{"compound": "Ta(CH₃)₂(ads) → Ta(CH₃)(ads) + CH₃(ads) on TaSi₂(101̄2) with Si termination", "method": "RPBE//rev-vdW-DF2", "barrier height from the adsorbed reactant to the transition state [eV]": 0.14}
{"compound": "cyclo[CH₂CH₂CHCHCH]* → CpH* + H* on Rh(211)", "method": "rev-vdW-DF2", "remark": "this method missed its lab check", "barrier height from the adsorbed reactant to the transition state [eV]": 0.20}
{"compound": "surface reaction Ta(NH₂)F₄(a) → Ta(NH₂)F₃(a) + F(a) on the N termination of ε-TaN(101̄1)", "method": "r2SCAN+rVV10//rev-vdW-DF2", "remark": "the same calculation in rev-vdW-DF2 missed its lab check", "barrier height from the adsorbed reactant to the transition state [eV]": 0.33}
{"compound": "the reaction Al(CH3)3Br* → Al(CH3)3* + Br* on Al-terminated Al3Ti(110)", "method": "rev-vdW-DF2", "remark": "this method missed its lab check; only an estimate, as no saddle converged", "barrier height from the adsorbed reactant to the transition state [eV]": 0.22}
{"compound": "reaction Mo(PhMe)2* → Mo(cyclo[C(CH2)CHCHCHCHCH])(PhMe)* + H* on Mo(110)", "method": "optB88-vdW//rev-vdW-DF2", "remark": "the same calculation in rev-vdW-DF2 missed its lab check", "barrier height from the adsorbed reactant to the transition state [eV]": 0.47, "transition-state energy referenced to the vapour-phase reactant [eV]": -1.47}
{"compound": "bond scission of adsorbed CH₂C(O)CHC(C)O that gives CH₂C(O)CHCC* and O* on cobalt (0001)", "method": "r2SCAN+rVV10//rev-vdW-DF2", "remark": "the same calculation in rev-vdW-DF2 missed its lab check; its magnetic state may differ from rev-vdW-DF2's", "barrier height from the adsorbed reactant to the transition state [eV]": 0.92}
{"compound": "cyclo[CH(SiI₃)CHCHCHCH]* -> (Cp)* + SiI₃* on Si-terminated CoSi₂(111)", "method": "r2SCAN+rVV10//rev-vdW-DF2", "remark": "the same calculation in rev-vdW-DF2 missed its lab check", "barrier height from the adsorbed reactant to the transition state [eV]": 1.20, "transition-state energy referenced to the vapour-phase reactant [eV]": -0.12}
{"compound": "formation of O* and P* from PO* on the Ru/Si-terminated (110) slab of RuSi in its CsCl-type phase", "method": "r2SCAN+rVV10//rev-vdW-DF2", "remark": "the same calculation in rev-vdW-DF2 missed its lab check", "barrier height from the adsorbed reactant to the transition state [eV]": 0.82}
{"compound": "CH₃CH(CH₃)O ligand loss from Al(CH₃CH(CH₃)O)I* to give AlI* and CH₃CH(CH₃)O* on the Al-terminated γ-TiAl(110) surface", "method": "optB88-vdW//rev-vdW-DF2", "remark": "the same calculation in rev-vdW-DF2 missed its lab check", "barrier height from the adsorbed reactant to the transition state [eV]": 0.65}
{"compound": "Ti(HBr)NBr* → TiNBr* + HBr* on N/Ti-terminated TiN(100)", "method": "RPBE//rev-vdW-DF2", "remark": "freeing the products takes more than this barrier; the barrier may be far too high, as the path may not begin at the reactant's lowest pose; only an estimate, as no saddle converged; a reactant or product has no intact minimum", "barrier height from the adsorbed reactant to the transition state [eV]": 0.24}
{"compound": "the reaction Si2H6* → 2 SiH3* on Si/Ti-terminated C54-TiSi2(131) (axes a < b < c)", "method": "r2SCAN+rVV10//rev-vdW-DF2", "remark": "the same calculation in rev-vdW-DF2 missed its lab check", "barrier height from the adsorbed reactant to the transition state [eV]": 0.74, "transition-state energy referenced to the vapour-phase reactant [eV]": -1.02}
{"compound": "CO* → C* + O* on Al/Rh-terminated RhAl(110)", "method": "optB88-vdW//rev-vdW-DF2", "remark": "the same calculation in rev-vdW-DF2 missed its lab check", "barrier height from the adsorbed reactant to the transition state [eV]": 2.67, "transition-state energy referenced to the vapour-phase reactant [eV]": 0.86}
{"compound": "OH(a) → H(a) + O(a) on the (101̄5) face of ruthenium precovered with oxygen at 8.9 atoms/nm²", "system": "lateral cell area: 1.35 nm²", "method": "r2SCAN+rVV10//rev-vdW-DF2", "remark": "the same calculation in rev-vdW-DF2 missed its lab check on clean surfaces' barriers; the layer rearranges into a higher form than its reference, and a lower one may exist; the barrier may be too high, as the path starts above the reactants' lowest state; the search may have missed a lower arrangement of the layer", "barrier height from the adsorbed reactant to the transition state [eV]": 1.48, "Ea of the reverse step, with the products adsorbed apart as the reference [eV]": 0.80}
{"compound": "the reaction SiClN(C(CH3)(NCH3))(CH3)* → SiN(C(CH3)(NCH3))(CH3)* + Cl* on Si-terminated NiSi2(111)", "method": "optB88-vdW//rev-vdW-DF2", "remark": "the same calculation in rev-vdW-DF2 missed its lab check", "barrier height from the adsorbed reactant to the transition state [eV]": 0.57}
{"compound": "SiHF₂* ⟶ SiF₂* + H* at the Si-terminated (011) facet of PtSi (lattice constants b < a < c)", "method": "r2SCAN+rVV10//rev-vdW-DF2", "remark": "the same calculation in rev-vdW-DF2 missed its lab check", "barrier height from the adsorbed reactant to the transition state [eV]": 0.51}
{"compound": "reaction SiBr3I* → SiBr2I* + Br* on Si-terminated ZrSi2(021) (axes c < a < b)", "method": "r2SCAN+rVV10//rev-vdW-DF2", "remark": "the same calculation in rev-vdW-DF2 missed its lab check; the path may rise further; only an estimate, as no saddle converged", "barrier height from the adsorbed reactant to the transition state [eV]": 0.03, "transition-state energy referenced to the vapour-phase reactant [eV]": -0.64}
{"compound": "the reaction cyclo[CH(SiCl2)CHCHCHCH]* → cyclo[CH(SiCl)CHCHCHCH]* + Cl* on Ni/Si-terminated NiSi(010) (axes b < a < c)", "method": "r2SCAN+rVV10//rev-vdW-DF2", "remark": "the same calculation in rev-vdW-DF2 missed its lab check; the saddle has no imaginary mode on a rigid slab", "barrier height from the adsorbed reactant to the transition state [eV]": 0.39}
{"compound": "surface dissociation step Al(CH₃)₂Cl* + * → Al(CH₃)₂* + Cl* on Al/Ir-terminated IrAl(110)", "method": "r2SCAN+rVV10//rev-vdW-DF2", "remark": "the same calculation in rev-vdW-DF2 missed its lab check", "barrier height from the adsorbed reactant to the transition state [eV]": 0.50, "transition-state energy referenced to the vapour-phase reactant [eV]": -1.70}
{"compound": "cyclo[CH₂CH₂CH₂CH₂CH₂CH₂CHCH]* to cyclo[CH₂CH₂CH₂CHCH₂CH₂CHCH]* + H* over Al-terminated θ-CuAl₂(001)", "method": "rev-vdW-DF2", "remark": "this method missed its lab check", "barrier height from the adsorbed reactant to the transition state [eV]": 1.88, "transition-state energy referenced to the vapour-phase reactant [eV]": 0.68}
{"compound": "H loss from adsorbed cyclopentadienyl to give cyclo[CCHCHCHCH]* and H* on Si-terminated Mo₃Si(110)", "method": "rev-vdW-DF2", "remark": "this method missed its lab check", "barrier height from the adsorbed reactant to the transition state [eV]": 0.96}
{"compound": "bond scission of adsorbed CH₃CH that gives CH₂CH* and H* on tungsten (110)", "method": "rev-vdW-DF2", "remark": "this method missed its lab check", "barrier height from the adsorbed reactant to the transition state [eV]": 0.18}
{"compound": "bond scission in Al(CH₃)₃* to give Al(CH₃)₂* and CH₃* on the NiAl(110) slab terminated by Al and Ni and precovered with nickel at 22.4 atoms/nm²", "system": "lateral cell area: 0.94 nm²", "method": "RPBE//rev-vdW-DF2", "remark": "the surface itself rearranges; the program warned about an electronic state; the layer rearranges into a higher form than its reference, and a lower one may exist; an adsorbed state may be short-lived", "barrier height from the adsorbed reactant to the transition state [eV]": 0.77}
{"compound": "the reaction CHC* → C2* + H* on Al-terminated Al3Ta(110)", "method": "RPBE//rev-vdW-DF2", "barrier height from the adsorbed reactant to the transition state [eV]": 1.05}
{"compound": "surface dissociation step SiFCH₃* + * → SiCH₃* + F* on Co/Si-terminated CoSi(100)", "method": "RPBE//rev-vdW-DF2", "barrier height from the adsorbed reactant to the transition state [eV]": 0.62}